Simulation summary

| crystal | symmetry | method | remark | density of states N(E) averaged over approximately E$_{F}$ ± 0.2 eV [states/eV per atom] |
|---|---|---|---|---|
| AgY$_{2}$O$_{4}$ | I4/mmm | DFT-r2SCAN | doubtful | 0.071 |